DFT results

ZnC2N2S2 (C2/m) | r2SCAN+rVV10 | volume: 16.8 Å³/atom
ordered Cs0.5Rb1.5Se (No. 115) | r2SCAN | volume: 45.2 Å³/atom
MgPb4S5 (No. 166), under 2 GPa | AM05 | volume: 23.4 Å³/atom
YKPo2 (No. 194) | PET-MAD-S 1.6 (machine-learned potential) | volume: 37.6 Å³/atom
Mo6GeSi2 (No. 189) | LDA | volume: 14.3 Å³/atom
ordered Zn0.5Hg0.5Se (No. 8) | PBEsol | volume: 25.4 Å³/atom
Ca4S3Se (P4/mmm), at 0.5 GPa | HSE06 | volume: 23.7 Å³/atom
AlAuSe2 (No. 13) | HSE06 | volume: 22.0 Å³/atom
WTaSi2C4 (No. 156) | r2SCAN+SOC | volume: 11.8 Å³/atom
BaAcO2I (I4mm) | BEEF-vdW | volume: 28.5 Å³/atom
RhTaTi2 (No. 123) | rev-vdW-DF2 | volume: 15.9 Å³/atom
CuCoTa10 (No. 12) | MACE-MPA-0 (machine-learned potential) | volume: 17.0 Å³/atom
CdCa2IBr5 (No. 8) | vdW-DF-C09 | volume: 30.1 Å³/atom
ZrHfSe2Te2 (No. 8) | optPBE-vdW | volume: 29.3 Å³/atom
BaAg2SiTeS2Se (Cm) | r2SCAN | volume: 26.2 Å³/atom
CaCAs2 (No. 166) | PBEsol | volume: 29.4 Å³/atom